Simulation summary

Task: estimate the rev-vdW-DF2 result for Ta at the Nb position (Ta(Nb)) (next to 6 Mo, 6 Nb and 2 W) in Mo5Nb5W2 [C2/m] (sublattice concentration 1/15) (remark: doubtful: it includes the strain energy of another functional's geometry).
Answer: substitution energy E_sub -0.12 eV

Q: What does PET-OMAD-S (machine-learned potential) give for Zn at the Al position (Zn(Al)) in Ag2AlCu [P4mm] (sublattice concentration 1/8) (remark: doubtful: it relaxed to a cell whose proportions differ from the given one's by over 8%)?
A: The substitution energy E_sub is 0.20 eV.

Q: What does rVV10 give for I at the Se position (I(Se)) (site 4 of 7) in ordered TaMoS0.5Se3.5 [Pm] (sublattice concentration 1/14)?
A: The substitution energy E_sub is -0.08 eV.

Task: estimate the hybrid DFT (HSE06) result for Ge substituting for Si (next to 6 Fe, 1 Mn and 6 Si) in MnFe3Si4 [R3] (1 in 16) (remark: doubtful).
Answer: substitution energy E_sub 0.44 eV

Task: estimate the hybrid DFT (HSE06) result for Zn substituting for Ga in L12 ScGa3 [Pm-3m] (1 in 24).
Answer: substitution energy E_sub -0.01 eV

Q: What does DFT-PBEsol give for Cl at the C position (Cl(C)) in CInNi3 [R-3m] (sublattice concentration 1/7)?
A: The substitution energy E_sub is 1.37 eV.

Q: What does hybrid DFT (HSE06) give for Si substituting for Ga (site 2 of 5) in InGa5N5As [Cm] (1 in 15) (remark: doubtful: it includes the strain energy of another functional's geometry)?
A: The substitution energy E_sub is 0.13 eV.

Task: estimate the vdW-DF result for Pb at the Sn position (Pb(Sn)) in Ag2MgSn [P4/mmm] (sublattice concentration 1/8) (remark: doubtful: it includes the strain energy of another functional's geometry).
Answer: substitution energy E_sub 0.26 eV

Task: estimate the SevenNet-l3i5 (machine-learned potential) result for Zn substituting for Mn in MnFeAs [F-43m] (1 in 8).
Answer: substitution energy E_sub 1.34 eV

Q: What does PET-OMat-S (machine-learned potential) give for Se at the Bi position (Se(Bi)) (site 3 of 3) in Bi3SbY4 [P2/c] (sublattice concentration 1/12)?
A: The substitution energy E_sub is -1.78 eV.

Task: estimate the PET-OMat-S (machine-learned potential) result for As at the S position (As(S)) (site 1 of 3) in S3SeTe2Zn6 [P1] (sublattice concentration 1/6).
Answer: substitution energy E_sub 1.58 eV

Q: What does r2SCAN+rVV10 give for Fe at the Zn position (Fe(Zn)) in ZnTe (zinc telluride) [P6422] (sublattice concentration 1/12)?
A: The substitution energy E_sub is 1.26 eV.